First-principles data

C on O's site near the interface of amorphous SiO2 on β-Ga2O3(-201), 3.2 Å into the β-Ga2O3 from interface 1 by HISS (remark: one site in one model; a metastable level in HSE06; includes a wider rearrangement of the stack; an unsure charge correction; the same calculation in HSE06 missed its lab check) => (+5/+4) charge-state transition level above the valence-band edge of β-Ga2O3 0.94 eV, (+4/+3) charge-state transition level above the valence-band edge of β-Ga2O3 5.27 eV
oxygen vacancy with an added hydrogen atom near the interface of amorphous Al2O3 deposited on β-Ga2O3(-201), 6.0 Å from interface 1 on the β-Ga2O3 side by HSE (remark: one site in one model; a metastable level; the passivant doesn't stay bonded at the defect; its depth differs with its charge; this method missed its lab check) => (+3/+2) charge-state transition level above the valence-band edge of β-Ga2O3 3.63 eV